DFT results

Crystal  Space group  System  Theory  Result
BaCoGeO4  Cc  -  r2SCAN+U  computed direct band gap 2.98 eV
CoYSi$_{2}$  Cmcm  -  r²SCAN  formation energy per atom -0.7 eV per atom
K$_{3}$O$_{3}$N  I4cm  -  r²SCAN  computed band gap E$_{g}$ 0.3 eV
Rb$_{3}$(OH)$_{3}$·2H$_{2}$O  Pm  -  r2SCAN+rVV10  Debye average elastic wave velocity (v$_{m}$) 1.89 km/s; highest acoustic velocity v$_{max}$ over all propagation directions 4.14 km/s; minimum acoustic velocity v$_{min}$ over all propagation directions 1.05 km/s; polycrystalline specific acoustic impedance ρv_L 10.6 MRayl; minimum lattice thermal conductivity at 300 K (Cahill model) 0.68 W/(m·K)
PdSrO$_{3}$  Pm$\bar{3}$m  -  r²SCAN  largest atom-resolved magnetic moment 0.20 μB; magnetic polarization J 0.09 T; modulus of the electron spin polarization P(E$_{F}$) 74 %; energy change from FM to the most stable non-FM ordering 12 meV per magnetic atom
Be$_{2}$Ir$_{2}$Th  I4/mmm  spin-paired calculation  r²SCAN  formation energy per atom -0.8 eV per atom
PdK$_{2}$O$_{3}$  C2/m  -  GGA-PBE  total magnetic moment per atom 0.0 μ_B/atom
Sn$_{2}$GaBa  I4/mmm  -  r²SCAN  total magnetic moment per atom 0.0 μ_B/atom
potassium manganese chloride  Pnma  -  r2SCAN+rVV10  total magnetic moment per atom 0.0 μ_B/atom
silver tetrachloroaurate  P2$_{1}$/c  -  r²SCAN  formation energy per atom -0.5 eV per atom
HfLuHO$_{3}$  P2$_{1}$  -  r²SCAN  density 9.36 g/cm3; energy relative to the most stable decomposition products 36 meV/atom
TiCs$_{2}$S$_{3}$  Cmcm  -  GGA-PBEsol  density 3.78 g/cm3
BaFeO4  Pnma  -  r²SCAN  largest atom-resolved magnetic moment 1.27 μB; magnetic polarization J 0.00 T; energy change from FM to the most stable non-FM ordering -7 meV per magnetic atom
K3CuO3  Cmcm  -  r²SCAN  formation energy per atom -1.2 eV per atom
HfMgS$_{3}$  Fddd  -  HSE  computed direct band gap 2.48 eV
RbCrSb  P4/nmm  -  r2SCAN+rVV10  atomic volume 32 Å³ per atom
Co$_{3}$H  P6$_{3}$22  -  r²SCAN  largest atom-resolved magnetic moment 1.72 μB; magnetic polarization J 1.74 T; modulus of the electron spin polarization P(E$_{F}$) 65 %; energy change from FM to the most stable non-FM ordering 139 meV per magnetic atom
SnPtDy  P$\bar{6}$2m  -  GGA-PBE  atomic volume 22 Å³ per atom
FeLuC$_{2}$  Amm2  -  r²SCAN  atomic volume 12 Å³ per atom
Ca2CrVO6  P21  -  a test of r2SCAN+U's magnetic order (no splitting calculated)  HSE06 mean altermagnetic band splitting 0.000 eV
TcLaKO$_{4}$  P4/nmm  -  r2SCAN+rVV10  atomic volume 15 Å³ per atom
GaNiNd  Pnma  -  GGA-PBE  modulus of rigidity (G) 20.9 GPa; Young's modulus (Y) 58 GPa
PbNaRb$_{3}$O$_{4}$  P$\bar{1}$  -  r²SCAN  formation energy per atom -1.4 eV per atom
OsKO$_{3}$  R$\bar{3}$  -  r²SCAN  formation energy per atom -1.3 eV per atom
CsCl-type RhY  -  -  GGA-PBE  density 7.87 g/cm3; energy relative to the most stable decomposition products -71 meV/atom; cohesive energy per atom 5.79 eV per atom; DOS at the Fermi level 0.49 per eV per atom
SnCoLa  Pnma  -  r²SCAN  formation energy per atom -0.5 eV per atom
NH$_{4}$SF$_{3}$  P1  -  r2SCAN+D4  density 1.84 g/cm3; energy relative to the most stable decomposition products 201 meV/atom
Co$_{2}$Ba$_{7}$O$_{10}$  I4/mmm  -  r²SCAN  density 6.08 g/cm3; cohesive energy per atom 5.15 eV per atom
Ca$_{8}$Na$_{2}$O$_{9}$  R$\bar{3}$m  -  r²SCAN  atomic volume 14 Å³ per atom
PaInBa$_{2}$O$_{6}$  Fm$\bar{3}$m  -  r²SCAN  density 7.39 g/cm3; cohesive energy per atom 6.13 eV per atom
TlLuZr3S8  Cm  -  r2SCAN+rVV10  formation energy per atom -1.7 eV per atom
GdB$_{2}$C  Cmmm  -  r²SCAN  formation energy per atom -0.5 eV per atom